Simulation summary

At the rev-vdW-DF2 level, Mo(PhMe) adsorbed on Mo(110) shows a shortest molybdenum-molybdenum bond from adsorbate to surface of 2.39 Å, a nearest-neighbour C_ads–Mo_surf distance of 2.21 Å, a largest C-C bond length inside the adsorbate of 1.50 Å, a d_Mo–C of the adsorbed species of 2.50 Å and a d_Mo–H of the adsorbed species of 2.13 Å.